Calculated properties

Q: What does HSE06, harmonic give for Cr6O11 (space group P-1)?
A: The ZPE (HSE06) is 80.4 meV atom⁻¹, the lowest phonon frequency at cell-doubling wavevectors (HSE06, negative if imaginary) is 77 cm⁻¹, the HSE06 maximum phonon frequency ω_max is 774 cm⁻¹, the HSE06 rms displacement of O along one axis at 0 K is 0.0501 Å, the average force constant of oxygen (HSE06) is 249 N/m and the HSE06 rms displacement of O along one axis at 298 K is 0.064 Å.